Computed values

When AlH2(a) → AlH(a) + H(a) on the W(110) facet is calculated with optB88-vdW//rev-vdW-DF2 (remark: the same calculation in rev-vdW-DF2 missed its lab check), the E_TS − E_IS, with the adsorbed reactant as initial state is 0.11 eV.
We ran ωB97M-V/SMD//B3LYP-D4 with 12 explicit outer waters on aqueous [Ag(HSO4)(H2O)3] (roughly tetrahedral, singlet, ligand bound by 1 sulfuryl O, protonated at sulfuryl O; ligand, in any protonation state: sulfate) and found that its net IAO charge on the outer-sphere waters is 0.17 e.
We ran B2GP-PLYP-D3(BJ)//ωB97X-D3(BJ) on the gas-phase dissociative ionization e⁻ + Ta(SiCl3)Cl4 → Ta(SiCl3)Cl3⁺ (rearranged) + Cl + 2 e⁻ (remark: not checked against measurements) and found that its thermochemical threshold at 0 K is 11.00 eV.
We ran PBEsol + dilute-defect thermodynamics on Si on the Mo site in molybdenum disilicide (MoSi2) (I4/mmm) (remark: not checked against measurements; may not be converged with the cell's size) and found that its E_f,eff (low T, stoichiometric composition) is 3.92 eV.
We ran RPBE//rev-vdW-DF2 on O3(a) → O2(a) + O(a) on the Ni(111) facet (remark: it probably has a faster way to split; no saddle, as the path falls straight to the products) and found that its barrier along the proposed path, relative to the gas-phase reactant is -1.74 eV.
When Mo(C6H6)2 (g) + 6 CH3CH2OH (g) = Mo (s) + 6 CH3CHO (g) + 6 C2H4 (g) is calculated with rev-vdW-DF2 (remark: this method missed its lab check, putting depositions too far uphill), the electronic reaction energy ΔE_r is 5.20 eV, the Gibbs free energy of reaction at 200 °C and 1 bar partial pressure of each gas is 0.02 eV, the Gibbs free energy of reaction at 300 °C and 1 bar partial pressure of each gas is -0.90 eV and the Gibbs free energy of reaction at 400 °C and 1 bar partial pressure of each gas is -1.81 eV.
We ran HISS on a vacant O site near the interface of the Hf0.5Zr0.5O2/SiO2 stack on the (001) face of Si (0.1 Å into the amorphous Hf0.5Zr0.5O2 from interface 2, the first interface of SiO2 with Hf0.5Zr0.5O2, total charge +1, reaction: H in the O vacancy → the vacancy + H on a nearby anion) (remark: one path at one site in one model; the products have a lower arrangement; not checked against measurements) and found that its activation energy of the reverse reaction is 0.57 eV and its ΔE = E_final − E_initial is 1.45 eV.
We ran LAK on r2SCAN geometries on a Ga atom (bonded to 4 O; 3.15 Å from the defect) at interstitial H (charge +1; as a hydroxyl; nearest metals Ga at 2.4 Å, Ga at 2.4 Å, Ga at 2.9 Å, Ga at 3.1 Å and Ga at 3.7 Å) in amorphous oxide of Ga and Zn in the atomic ratio 1:1 (remark: such values missed their lab check; a learned potential made the glass) and found that its NQCC C_Q for Ga-71 is -13.7 MHz.
When gaseous SnH3(vinyl) (name: trihydrido(vinyl)tin) is calculated with B2GP-PLYP-D3(BJ)//ωB97X-D3(BJ) (remark: not checked against measurements; the ion is at best metastable), the adiabatic electron affinity E_ea is -0.55 eV and the vertical electron detachment energy of the anion is 0.82 eV.
We ran DFT (r2SCAN) on the polar o-phase of HfO2 (space group Pca2_1) doped with W at 12.5% of cation sites and charge-balanced by vacancies on 6.25% of cation sites (stress-free, one quasi-random Hf26W4O64 cell) (remark: not checked against measurements; uncertain, as one strain is very soft) and found that its K_VRH is 143 GPa and its polycrystalline shear modulus in the Hill approximation is 71 GPa.
We ran r2SCAN+rVV10 on the removal of one surface atom as CH2(g) on H/diamond(100), coverage 4.0 H nm⁻², adsorbed on the clean 2×1 reconstruction with symmetric dimers (1.01 nm² cell) (remark: not checked against measurements; an upper bound; its electronic state is in doubt; r2SCAN+rVV10's magnetism here may be an artefact) and found that its energy cost of removal at the easiest site found, with any ligands abstracted from the surface is 10.08 eV.
We ran r2SCAN+rVV10 on the etch step *AlF + *N + HF(g) + H2O(g) → *AlF-F + *N-H + H2O(g) (HF splitting its H-F bond over AlF and N, with H2O as the proton's relay) on AlN(10-10) with all outermost Al and N atoms singly capped by F and H respectively (0.93 nm² cell) and found that its E_HOMO − E_vac of the slab before reaction is -8.55 eV, its energy of the lowest unoccupied state of the initial slab, referenced to vacuum is -3.28 eV, its vacuum-referenced energy of the slab's highest occupied state after reaction and desorption of any volatile product is -8.69 eV and its vacuum-referenced energy of the slab's lowest unoccupied state after reaction and desorption of any volatile product is -3.44 eV.
When the gas-phase dissociative ionization e⁻ + HfF2Cl → HfFCl + F⁺ + 2 e⁻ is calculated with PBE0-D3(BJ)//ωB97X-D3(BJ) (remark: not checked against measurements), the thermochemical threshold at 0 K is 24.20 eV.
When the cleavage of the Si–Sn bond by aqueous OH⁻ in the SiF3-SnH3 cluster model of SiGeSn (3 further explicit waters, etchant at 1 mol/L, associative path) is calculated with DLPNO-CCSD(T)/CBS//B3LYP-D4 plus ωB97M-V/SMD solvation (remark: this method missed its lab check), the Gibbs energy of the fourth intermediate relative to the separated reactants (with the bond broken and a new group on the center, 25 °C) is -60.1 kJ/mol, the ΔG(TS5) vs. separated reactants (H transfer, 25 °C) is -55.1 kJ mol⁻¹ and the product-complex free energy at 25 °C, referenced to the free reactants is -161.5 kJ mol⁻¹.
When an In atom (bonded to 5 O at 2.07 to 2.18 Å) in amorphous oxide of In and Zn in the atomic ratio 1:1 (defect-free, quenched sample 3) is calculated with HSE06 on r2SCAN geometries (remark: such values missed their lab check, which had only other elements; a learned potential made the glass), the quadrupole coupling constant C_Q of ¹¹⁵In is 294 MHz.
When a Zn atom (bonded to 4 O at 1.88 to 2.10 Å) in amorphous In-Ga-Zn oxide (In:Ga:Zn = 3:1:2) (defect-free, quenched sample 6) is calculated with LAK on r2SCAN geometries (remark: such values missed their lab check; a learned potential made the glass), the ⁶⁷Zn quadrupole coupling constant (C_Q) is -21.2 MHz.
We ran transition-state theory on r2SCAN+rVV10 on the reaction N-H* + SiMe3(NMe2) → N-SiMe3* + HNMe2 (SiMe3(NMe2) = (dimethylamino)trimethylsilane) on silicon (100)-(2×1) surface in which every dimer carries one NH2 group and one hydrogen atom (NH2 always on the same side of the row) (1.18 nm² cell, gas at 10 Pa) (remark: not checked against measurements) and found that its Arrhenius-form activation energy for release of the gaseous product from the surface at 250 °C is 0.30 eV, its log10 of the prefactor of desorption of the gaseous product in s⁻¹ at 250 °C is 15.6 and its log10 of the desorption rate constant of the gaseous product in s⁻¹ at 250 °C is 12.8.
We ran CCSD(T)//ωB97X-D3(BJ) on the gas-phase ion-pair formation e⁻ + GeH2(SMe2) → GeH2⁻ + Me2S⁺ + e⁻ (remark: not checked against measurements) and found that its thermochemical threshold at 0 K is 8.53 eV.
When the reaction [C2H3O2]* + HfCl4 → Cl* + [C2H3O2]HfCl3* at a full inhibitor layer of acetic acid (bound by AcOH + OH* → C2H3O2* + H2O; 4.1 per nm²) on Mo native oxide, modeled as a-MoO3 with 4.1 OH/nm² (1.46 nm² cell, gas at 10 Pa) is calculated with transition-state theory on HSE06-D3(BJ)//r2SCAN+rVV10 (remark: not checked against measurements; a lower path may exist; a structure isn't fully relaxed; a surface atom is drawn up, over an unknown barrier; from a constrained structure, not a true saddle; in the adsorbed product the ligand only bridges to the surface; one patch of a glass that a learned potential made; other bonds change too; the reference layer relaxed to a lower form; with estimated vibrations), the log10 of the backward rate constant (s⁻¹) at 250 °C is 7.6.
We ran one-shot HSE06 on r2SCAN+rVV10 orbitals and geometries on an unsupported 6-cation-layer (101) slab cleaved from ferroelectric o-ZrO2 (Pca21) (polar axis c, bare) (remark: not checked against measurements; it may have no barrier to the lower form; only metastable; the k-mesh can miss a band edge) and found that its IP of the P+ surface is 5.76 eV, its IE of the P⁻ face is 7.24 eV, its electron affinity χ of the positively poled surface is 1.54 eV, its electron affinity of the negative polar surface is 3.03 eV and its theoretical bandgap energy (counting any surface states) is 4.22 eV.
We ran r2SCAN+rVV10 on wurtzite AlN with Li on 12.5% of the cation sites and Si on 25% of the cation sites (stress-free, one quasi-random Al30Si12Li6N48 cell) and found that its crystal density is 3.197 g/cm³, its effective polar phonon frequency perpendicular to c is 659 1/cm and its effective polar phonon frequency along the c axis is 608 1/cm.
We ran PBEsol ΔSCF on r2SCAN geometries on an O atom (bonded to 1 Si at 1.73 Å and 3 Hf at 2.26 to 2.27 Å; bonded to the added Si; 4.4 Å into the monoclinic HfO2(010) from the electrode's outer plane) at Si on Hf's site (3.4 Å into the monoclinic HfO2(010) from the electrode's outer plane) in a stack of TiN(001)/m-HfO2(010)/TiN(001) (+7.5 O/nm²) (remark: atoms' shifts narrowly missed their lab check; one small model of the interface; the oxide's binding energies are probably too high) and found that its E_B(O 1s) relative to E_F, calibrated to one measured peak is 531.72 eV.
We ran ωB97M-V/SMD//B3LYP-D4 on Si-Si bond cleavage in SiH(OH)2-SiH3 (a cluster model of silicon) by F⁻ in aqueous solution (3 further explicit waters, etchant at 1 mol/L, associative path) (remark: this method missed its lab check) and found that its electronic complexation energy (reactant complex minus separated reactants) is -59.1 kJ mol⁻¹, its electronic energy of the first transition state (Si-F bond formation) relative to the separated reactants is -41.4 kJ mol⁻¹, its adduct-intermediate electronic energy measured from the reactants at infinite separation is -47.6 kJ mol⁻¹, its electronic energy of the second transition state relative to the separated reactants (Si-Si breaks and H transfer) is -18.1 kJ/mol and its product complex (PC) electronic energy relative to infinitely separated reactants is -150.3 kJ mol⁻¹.
When a Zr substitutional on W in 2H-tungsten diselenide is calculated with r2SCAN+rVV10 with HSE06 band edges (remark: a lower state may be missing), the most positive stable charge is 0.00 e.